Calculated properties

Bi4Co6O19 (space group R3, #146) | r²SCAN+U | net spin moment 0.28 μ_B/atom
SrIn4 (space group C2/m) | r2SCAN | λ_dip (reflectance) 550 nm | dip reflectivity R_dip 62 %
Rb4VBr6 (space group R-3c) | r²SCAN+U+rVV10 | μ_0M 0.092 T
Y3RuIr2In2Sn (space group Amm2, #38), Sn-119 Mossbauer data | r2SCAN | Sn isomer shift relative to CaSnO3 or SnO2 1.67 mm/s | QS(Sn) -0.42 mm/s | electric field gradient V_zz at Sn 4.87 ×10²¹ V/m² | η of the EFG at Sn 0.44
PbFCl-type lanthanum fluoride selenide (space group P4/nmm, #129) | r²SCAN + spin-orbit coupling | spin-orbit splitting energy Δ_0 of the valence band 0.44 eV | valence-band spin splitting Δ_v 0.00 meV | valence-band spin-splitting coefficient α 0.00 eV Å | SOC-induced conduction-band spin splitting 0.00 meV | SOC-induced spin-splitting parameter α (conduction band) 0.00 eV Å
C20H8O6 (space group I41md, #109) | r²SCAN+rVV10 shifted to the HSE06 gap | n_o(589 nm) 2.21 | real part of the refractive index for E ∥ c at 589 nm 1.73
La6Mg4Pd13 (space group Im-3m, #229) | r2SCAN | n(La 5d) per atom summed over filled states 2.2 | centre of gravity of the occupied La 5d states with respect to the Fermi energy -2.55 eV | n(La 4f) per atom summed over filled states 0.2 | centre of gravity of the occupied La 4f states with respect to the Fermi energy -2.62 eV | n(Pd 4d) per atom summed over filled states 9.3 | centre of gravity of the occupied Pd 4d states with respect to the Fermi energy -3.20 eV
La8P3Se5 (space group R-3m, #166) | r²SCAN+rVV10 | DOS at the Fermi level 0.35 per eV per atom